Mg segregant at the Σ11 (113)[1-10] STGB in fcc Rh, one solute atom per 0.84 nm² | DFT-PBEsol (remark: the same calculation in r2SCAN missed its lab check) | segregation energy from a substitutional site in bulk Rh (negative if bound) (most stable site): -0.23 eV